DFT results

Q: What does rev-vdW-DF2 give for the band of the antisymmetric deformation of CH3 bonded to C (4 modes per cell) at the reacting site after the step ZnEt* → Zn* + Et* (earlier: ZnEt2 dissociates at its bond to Et) on bare Ir(111) (1.0 nm² cell) (remark: not checked against measurements; the product may have lower forms)?
A: The infrared intensity (per cell, field normal to the surface) is 2.7 km/mol.

Q: What does PBEsol give for the band of the umbrella of CH3 bonded to C (one mode per cell) at the reacting site after the step O-H* + Hf(MeCp)2Me(OMe) → O-Hf(MeCp)Me(OMe)* + MeCpH on α-cristobalite SiO2(101) with a single-silanol density of 4.9 nm⁻² (1.6 nm² cell) (remark: not checked against measurements; the product may have lower forms; rough, from few k-points)?
A: The infrared intensity (per cell, summed over both in-plane directions) is 0.3 km/mol.

Q: What does r2SCAN+rVV10 give for the band of the C-H stretch of CH bonded to two C and Ru (the lower in wavenumber of 2 such; one mode per cell) at the reacting site after the step Cu(acac)2 → Cu(acac)* + acac* on bare ruthenium (0001) substrate (1.0 nm² cell) (remark: not checked against measurements; the product may have lower forms)?
A: The infrared intensity (per cell, field normal to the surface) is 0.1 km/mol.

Task: estimate the rev-vdW-DF2 result for the band of the antisymmetric W-F stretch of F bonded to W (mixed with the W-O stretch of OH bonded to Ga and W; the lower in wavenumber of 2 such; one mode per cell) at the reacting site after the step O-WF5* + H2O → O-WF4(OH)* + HF (earlier: WF6 binds at O-H and loses F as HF) on OH-terminated amorphous InGaZnO4 (6.9 OH nm⁻²) (1.2 nm² cell) (remark: not checked against measurements; one small patch, and a learned potential made the glass; the product may have lower forms).
Answer: infrared intensity (per cell, field normal to the surface) 0.1 km/mol

Task: estimate the r2SCAN+rVV10 result for the band of the bend of SiH bonded to C and two Si (mixed with the C-Si stretch of SiH2 bonded to C and Si; skeletal bend at C bonded to four Si; the 2nd highest in wavenumber of 3 such; one mode per cell) at the reacting site after the step Si2H6(g) → Si2H5* + H* (at the two atoms of one dimer (bare Si and bare C)) on clean Si(001)-(2×1) surface (2.4 nm² cell) (remark: not checked against measurements; the product may have lower forms).
Answer: infrared intensity (per cell, field normal to the surface) 1.1 km/mol

Q: What does r2SCAN+rVV10 give for the band of the antisymmetric deformation of CH3 bonded to N (the lower in wavenumber of 2 such; 2 modes per cell) at the reacting site before the step NMe2* + H* → HNMe2 (earlier: HNMe2 dissociates at a bond to H) on bare molybdenum (110) substrate (1.1 nm² cell) (remark: not checked against measurements)?
A: The infrared intensity (per cell, field normal to the surface) is 0.0 km/mol.

Task: estimate the rev-vdW-DF2 result for the band of the rock of CH3 bonded to Si (the highest in wavenumber of 3 such; 3 modes per cell) at the reacting site after the step SiMe3(NMe2) → SiMe3* + NMe2* on bare Ge(100), with buckled dimers (p(2×2)) (1.3 nm² cell) (remark: not checked against measurements; the product may have lower forms).
Answer: infrared intensity (per cell, field normal to the surface) 52 km/mol

Q: What does rev-vdW-DF2 give for the band of the Ga-N stretch of NH bonded to Ga and Hf (mixed with the Ga-N stretch of NH2 bonded to Ga and Hf; one mode per cell) at the reacting site after the step N-H* + HfCl4 → N-HfCl3* + HCl on (10-10) surface of GaN with one NH2 group bonded to each outermost gallium and one hydrogen atom to each outermost nitrogen (1.0 nm² cell) (remark: not checked against measurements; the product may have lower forms)?
A: The infrared intensity (per cell, field normal to the surface) is 1.2 km/mol.